Calculated properties

PtAl2 in Fm-3m, fluorite-type structure, in biaxial tension in (111), equal strains in the plane, free along its normal by r²SCAN -> initial biaxial modulus 205 GPa
SiC in F-43m, in biaxial tension in (111), equal strains in the plane, free along its normal by r²SCAN -> initial biaxial modulus 621 GPa